Calculated properties

Task: estimate the DFT (r2SCAN) result for ordered InSb0.5As0.5 (P-4m2) (remark: doubtful: it includes the strain energy of another functional's geometry).
Answer: alloy formation enthalpy from the F-43m parent compounds InAs and InSb 24.81 meV atom⁻¹